With MS-PBEl, we obtain for hexagonal WS2 [P63mc, No. 186] a density of states within about 0.2 eV of the Fermi level of 0.381 states/eV per atom.
Calculations on orthorhombic InAsO4 [Cmcm, No. 63] with PBEsol yield a static dielectric constant of 10.5.
With optPBE-vdW, we obtain for hexagonal HfS [P63/mmc, No. 194] a density of states within about 0.4 eV of the Fermi level of 0.349 states/eV per atom.
Calculations on trigonal Ga4TeS3 [P3m1, No. 156] with HSE06+D3(BJ) yield a calculated smallest direct gap of 1.009 eV and a hole mass (harmonic mean over directions) of 0.260 m_e.
Calculations on monoclinic W5Mo [C2/m, No. 12] with PBEsol yield a density of 17.97 g/cm³, a mean distance to the nearest neighbour of 2.727 Å, a lattice constant a of 9.967 Å, a lattice constant b of 3.151 Å, a lattice constant c of 6.295 Å and a β of the conventional cell of 108.4 °.
Calculations on orthorhombic In3SbSe2 [Immm, No. 71] (at 0.5 GPa) with SG4 yield a volume of 25.0 Å³/atom.
Calculations on Ba2AuN [R3m] with PET-MAD-S 1.6 (machine-learned potential) (remark: without LO-TO splitting) yield a highest zone-center phonon frequency of 328 cm-1.
With HSE06, we obtain for CsRbAuCl [F-43m] a volume of 37.4 Å³/atom.
Calculations on monoclinic Ga4PN2Sb [Pm, No. 6] with PBEsol (remark: doubtful: it relaxed to a cell whose proportions differ from the given one's by over 8%) yield a lowest optical phonon at the zone centre (negative if imaginary) of 63.43 cm⁻¹.
Calculations on VPtAl2 [P4/mmm] with vdW-DF2 yield a calculated band gap of 0.00 eV.
Calculations on Na3HF2 [Immm] with HSE06 yield a calculated smallest direct gap of 6.897 eV.
With PBEsol, we obtain for monoclinic Ga2CuLiSe2S2 [C2, No. 5] (remark: doubtful) a mean electronic relative permittivity of 7.607 and a long-wavelength refractive index (mean over directions) of 2.758.
Calculations on tetragonal Nb2TiYGe2 [P4mm, No. 99] with LDA (VWN) yield a density of states within about 0.2 eV of the Fermi level of 0.861 states/eV per atom.
With rVV10, we obtain for rhombohedral PtSSe [R-3m, No. 166] (+3.6% shear strain between [1-100] and [0001]) a lowest optical phonon at the zone centre (negative if imaginary) of 27.90 cm⁻¹.
Calculations on L12 Co3Ta (+1.6% biaxial strain in the (111) plane) with EAM (force field) yield a lowest optical phonon at the zone centre (negative if imaginary) of 146.4 cm⁻¹.
Calculations on rhombohedral HgCd3MgS5 [R3m, No. 160] with PBEsol yield a mean electron effective mass of 0.10 m_e.
With HSE06+D3(BJ), we obtain for rhombohedral NiIrBa2 [R3m, No. 160] (remark: doubtful: the run may have ended in a false, metastable or unconverged electronic or spin state) a lowest optical phonon at the zone centre (negative if imaginary) of -72.29 cm⁻¹.
With SevenNet-0 (machine-learned potential), we obtain for tetragonal Ba5Sb2OTe [P4/mmm, No. 123] a formation energy of -1.60 eV/atom.
With HSE06, we obtain for tetragonal RhIrMo2 [I4/mmm, No. 139] a density of states within about 0.2 eV of the Fermi level of 0.371 states/eV per atom and a mean Fermi velocity of 9.132 10⁵ m/s.
With optB86b-vdW, we obtain for tetragonal W3Ta2Zr [P4/mmm, No. 123] (on the lattice of ZrTa2Nb3) a density of states within about 0.2 eV of the Fermi level of 1.091 states/eV per atom.
With PBEsol+D3(BJ), we obtain for monoclinic HgAg2GeS2Se2 [C2, No. 5] (remark: doubtful: it includes the strain energy of another functional's geometry) a formation energy of -0.18 eV/atom.
With PBEsol, we obtain for orthorhombic Ti2PbCaO6 [Pmm2, No. 25] a bulk modulus of 71 GPa.
Calculations on Pb4SnTe5 [R-3m] (-3% biaxial strain in the (0001) plane, other dimensions held) with HSEsol yield a calculated band gap of 0.50 eV. When Pb0.8Sn0.2Te (alloy, Fm-3m) is measured, the band gap is 0.21 eV (300 K, p-type, near-surface region, from extrapolation of capacitance curve, electrolyte capacitance-voltage).
Calculations on NbS2F2 [P-1] with r²SCAN+D3(BJ) yield a volume of 16.6 Å³/atom.
Calculations on orthorhombic PdCs2Br3Cl [Amm2, No. 38] with PET-MAD-S 1.6+D3(BJ) (machine-learned potential) yield a bulk modulus of 12 GPa.
Calculations on trigonal GaBNSb [P3m1, No. 156] (+3.6% biaxial strain in the (0001) plane, other dimensions held) with HSE06 yield a density of states within about 0.2 eV of the Fermi level of 0.098 states/eV per atom.
Calculations on post-perovskite SnCaO3 with r²SCANh yield a calculated band gap of 4.19 eV. In experiments on SnCaO3 (orthorhombic perovskite, Pnma), the band gap is 4.4 eV.
With MACE-MPA-0 (machine-learned potential), we obtain for tetragonal Cd3BeO4 [I-42m, No. 121] a shear modulus (Hill average) of 33.96 GPa, a Young's modulus (Hill average) of 92.65 GPa, an elastic constant C11 of 143.8 GPa, an elastic constant C12 of 98.05 GPa, an elastic constant C13 of 99.66 GPa and an elastic constant C33 of 141.1 GPa.
Calculations on Na2BeGeSe2S2 [C2] with PBEsol yield a highest zone-centre vibration of the computed cell of 558.9 cm⁻¹, an energy of mixing from Na2BeGeSe4 and Na2BeGeS4 in the I-4 structure of 3.829 meV/atom and a hole mass (harmonic mean over directions) of 0.535 m_e.
With PBEsol, we obtain for rhombohedral ZnInAsO [R-3m, No. 166] a volume of 16.5 Å³/atom.
Calculations on orthorhombic PtK2S2 [Immm, No. 71] (+2% biaxial strain in the (010) plane) with HSE06 yield a calculated band gap of 2.35 eV.
With r²SCAN50, we obtain for rhombohedral SnIn2SrO6 [R3, No. 146] a calculated band gap of 6.58 eV.